α-cristobalite SiO2(101) surface with 4.9 single silanol groups per nm², O atom (in C10H18HfNO; bonded to C and Hf; accepting an H bond from O) of the adsorbed product of the step O-Hf(C5H5)(NMe2)2* + iPrOH → O-Hf(C5H5)(NMe2)(OiPr)* + HNMe2 (earlier: HfCp(NMe2)3 binds at O-H and loses NMe2 as HNMe2), coverage 0.61 per nm² by PBEsol ΔSCF on r²SCAN+rVV10 geometries (remark: its lab check passed, but had no case like this; the product may have lower forms) → core-level O 1s binding energy (from the vacuum level of the adsorbate-free surface, calibrated to one measured line) 537.00 eV, core-level O 1s binding-energy shift (relative to the substrate's own line) -0.94 eV
Si(100)-(2×1), with one H on each dimer atom, O atom (in C5H9O2; bonded to C, and to Si of the surface; accepting an H bond from O) of reacted acetylacetone (enol) (turned into C5H9O2 (with H from the slab, on Si)), coverage 0.85 per nm² by r²SCAN ΔSCF on r²SCAN+rVV10 geometries (remark: other products may be lower) → core-level O 1s binding energy (from the vacuum level of the adsorbate-free surface, calibrated to one measured line) 536.33 eV
clean TiN(100), O atom (in CHO2; bonded to C, and to Ti of the surface; one of 2 alike) of reacted HCOOH (split into CHO2 (on Ti) and H (on N)), coverage 0.86 per nm² by PBEsol ΔSCF on r²SCAN+rVV10 geometries (remark: its lab check passed, but had no case like this; other products may be lower) → core-level O 1s binding energy (from the Fermi level, calibrated to one measured line) 532.18 eV
HfO2(-111) (monoclinic, hydroxylated, 2.3 terminal OH nm⁻² + 2.3 bridging OH nm⁻²), O atom (bonded to H and C, and to Hf of the surface; donating an H bond to O) of intact adsorbed EtOH, coverage 0.76 per nm² by r²SCAN ΔSCF on r²SCAN+rVV10 geometries (remark: its lab check passed, but had no case like this) → core-level O 1s binding energy (from the vacuum level of the adsorbate-free surface, calibrated to one measured line) 537.82 eV, core-level O 1s binding-energy shift (relative to the substrate's own line) 2.62 eV, initial-state part of the O 1s shift (relative to the substrate's own line) 1.23 eV, final-state (screening) part of the O 1s shift (relative to the substrate's own line) 1.39 eV
bare NiAl(110), O atom (bonded to H and C, and to Al of the surface) of intact adsorbed HCOOH, coverage 1.08 per nm² by RPBE ΔSCF on r²SCAN+rVV10 geometries (remark: its lab check passed, but had no case like this) → core-level O 1s binding energy (from the Fermi level, calibrated to one measured line) 532.72 eV
Ru(0001)-(2×2) with 0.25 ML of O in hcp sites, O atom (bonded to C and Si; one of 2 alike) of intact adsorbed Si(OEt)4, coverage 0.99 per nm² by RPBE ΔSCF on r²SCAN+rVV10 geometries (remark: its lab check passed, but had no case like this; the hole is probably overscreened in this small cell) → core-level O 1s binding energy (from the Fermi level, calibrated to one measured line) 532.56 eV
clean Pt(111), O atom (in C8H10O2Ru; bonded to C; one of 2 alike) of the adsorbed product of the step Ru(dmbd)(CO)3 → Ru(dmbd)(CO)2* + CO* (dmbd = 2,3-dimethylbutadiene), coverage 0.94 per nm² by PBEsol ΔSCF on r²SCAN+rVV10 geometries (remark: its lab check passed, but had no case like this; the program warned about the relaxation's electronic state; the product may have lower forms) → core-level O 1s binding energy (from the Fermi level, calibrated to one measured line) 531.10 eV
bare amorphous InGaZnO4, surface O atom (bonded to 3 Zn, and to Si of the adsorbate; 1.5 Å below the adsorbate-free surface's top heavy atom) beside intact adsorbed SiH2I2, coverage 0.86 per nm² by PBEsol ΔSCF on r²SCAN+rVV10 geometries (remark: its lab check passed, but had no case like this; one small patch, and a learned potential made the glass; at best metastable, as a reacted form is lower) → core-level O 1s binding energy (from the vacuum level of the adsorbate-free surface, calibrated to one measured line) 537.64 eV, core-level O 1s binding-energy shift (relative to the substrate's own line) 1.55 eV
a-Al2O3 (7.2 OH/nm²), O atom (in CO2; bonded to C, and to Al of the surface) of reacted CO2 (turned into CHO3 (with OH from the slab, on Al)), coverage 0.90 per nm² by PBEsol ΔSCF on r²SCAN+rVV10 geometries (remark: one small patch, and a learned potential made the glass; the surface is metastable, as it has a lower form; other products may be lower) → core-level O 1s binding energy (from the vacuum level of the adsorbate-free surface, calibrated to one measured line) 537.73 eV, core-level O 1s binding-energy shift (relative to the substrate's own line) 1.69 eV
bare C54-TiSi2(001), O atom (bonded to C, and to Ti of the surface; one of 2 alike) of intact adsorbed W(CO)6, coverage 0.64 per nm² by r²SCAN ΔSCF on r²SCAN+rVV10 geometries (remark: its lab check passed, but had no case like this; the thin slab distorts; the surface is metastable, as it has a lower form; at best metastable, as a reacted form is lower) → core-level O 1s binding energy (from the Fermi level, calibrated to one measured line) 530.25 eV
AlN(10-10) with one NH2 on each surface Al atom and one H on each surface N atom, O atom (in C3H9AlNO; bonded to C and Al; accepting 2 H bonds from N) of the adsorbed product of the step N-AlMe(OiPr)* + NH3 → N-Al(NH2)(OiPr)* + CH4 (earlier: AlMe2(OiPr) monomer binds at N-H and loses Me as CH4), coverage 1.08 per nm² by HSE06 ΔSCF on r²SCAN+rVV10 geometries (remark: its lab check passed, but had no case like this; the product may have lower forms) → core-level O 1s binding energy (from the vacuum level of the adsorbate-free surface, calibrated to one measured line) 535.33 eV
half-monolayer (2×1) phase of O in triply coordinated sites on Mo(110), surface O atom (bonded to 3 Mo, and to Ti of the adsorbate; 0.1 Å above the adsorbate-free surface's top heavy atom) beside reacted TiCl4 (split into Cl2Ti (on Mo and O) and 2 × Cl (on Mo)), coverage 0.89 per nm² by PBEsol ΔSCF on r²SCAN+rVV10 geometries (remark: its lab check passed, but had no case like this; other products may be lower) → core-level O 1s binding energy (from the Fermi level, calibrated to one measured line) 531.28 eV
Ir(111) surface with a 1/4 ML (2×2) oxygen overlayer in fcc hollow sites, surface O atom (bonded to 2 Ir, and to B of the adsorbate; 0.3 Å above the adsorbate-free surface's top heavy atom) beside intact adsorbed BF3, coverage 0.98 per nm² by RPBE ΔSCF on r²SCAN+rVV10 geometries (remark: its lab check passed, but had no case like this; a bond of the surface opens) → core-level O 1s binding energy (from the Fermi level, calibrated to one measured line) 530.01 eV
uncovered, distorted (100) face of TaN in its cubic phase, O atom (bonded to Ta of the surface) of reacted O3 (split into 3 × O (on Ta)), coverage 0.65 per nm² by PBEsol ΔSCF on r²SCAN+rVV10 geometries (remark: its lab check passed, but had no case like this; the thin slab distorts; the surface is metastable, as it has a lower form; the slab is probably too thin, so it may be 0.4 eV off; other products may be lower) → core-level O 1s binding energy (from the Fermi level, calibrated to one measured line) 530.00 eV
ZrO2(-111) (monoclinic, hydroxylated, bridging OH at 4.5 nm⁻²), surface O atom (bonded to 3 Zr; 2.8 Å below the surface's top heavy atom; one of 3 alike) by r²SCAN ΔSCF on r²SCAN+rVV10 geometries (remark: its lab check passed, but had no case like this) → core-level O 1s binding energy (from the vacuum level, calibrated to one measured line) 534.17 eV, core-level O 1s binding-energy shift (relative to the substrate's own line) -0.49 eV, initial-state part of the O 1s shift (relative to the substrate's own line) -0.40 eV, final-state (screening) part of the O 1s shift (relative to the substrate's own line) -0.09 eV
clean MgO(100), surface O atom (bonded to 4 Mg, and to B of the adsorbate; 0.5 Å above the adsorbate-free surface's top heavy atom) beside intact adsorbed BCl3, coverage 0.71 per nm² by HSE06 ΔSCF on r²SCAN+rVV10 geometries (remark: its lab check passed, but had no case like this; a bond of the surface opens) → core-level O 1s binding energy (from the vacuum level of the adsorbate-free surface, calibrated to one measured line) 535.75 eV, core-level O 1s binding-energy shift (relative to the substrate's own line) 2.06 eV
hydroxylated wz-ZnO(0001) (5.6 μ-OH nm⁻²), surface O atom (bonded to 2 H and Zn; donating an H bond to Cl, donating an H bond to O; 0.7 Å above the adsorbate-free surface's top heavy atom) beside reacted SiCl4 (split into Cl3Si (on O) and Cl (on Zn)), coverage 0.92 per nm² by PBEsol ΔSCF on r²SCAN+rVV10 geometries (remark: its lab check passed, but had no case like this; the slab has an unscreened polarization field; the slab's own field lowers the top's lines by roughly 0.2 eV against the substrate's; other products may be lower) → core-level O 1s binding energy (from the vacuum level of the adsorbate-free surface, calibrated to one measured line) 536.26 eV, core-level O 1s binding-energy shift (relative to the substrate's own line) 2.73 eV